First-principles data

HSE06 on r2SCAN geometries predicts that an O atom (bonded to 2 In and 1 Ga; 3.36 Å from the defect) at an O vacancy holding one H (charge -1; as H on metal; the missing O was bonded to 2 In and 1 Ga; nearest metals Ga at 1.7 Å, In at 2.6 Å, Ga at 3.2 Å, Zn at 3.3 Å and In at 3.5 Å) in amorphous InGaZnO4 of low density (4.75 g/cm³) (remark: such values missed their lab check; a learned potential made the glass; it may ionize in a larger cell; metals trap two of the electrons, and in HSE06 such forms are almost never as stable as charge +1; the sign means little, as η is near 1) has a ¹⁷O quadrupole coupling constant (C_Q) of 4.35 MHz.